First-principles data

Task: estimate the MACE-MPA-0 (machine-learned potential) result for Ta4Ag7PdCu4 in I4mm.
Answer: bulk modulus 123 GPa

Task: estimate the PET-OMat-S (machine-learned potential) result for Ge3 Nb2 Si3 Ti1 in C2.
Answer: bulk modulus 146 GPa

Q: What does SevenNet-l3i5 (machine-learned potential) give for Bi2 Ga1 Hf6 in P$\bar{6}$2m (remark: doubtful: it relaxed to a cell whose proportions differ from the given one's by over 8%)?
A: The bulk modulus is 96 GPa.

Q: What does PBEsol give for Ag1 In1 Pd1 Zn1 in F$\bar{4}$3m?
A: The bulk modulus is 126 GPa.

Task: estimate the MEAM (force field) result for Mn2Fe in C2/c.
Answer: bulk modulus 143 GPa

Task: estimate the PBEsol result for Al3 Co1 Cu2 in P3m1.
Answer: bulk modulus 129 GPa

Task: estimate the PBEsol result for Lu4C3 in I-43d.
Answer: bulk modulus 104 GPa

Q: What does PBEsol give for Ba2 Ge1 Mg2 Si1 in Pmc2$_1$?
A: The bulk modulus is 38 GPa.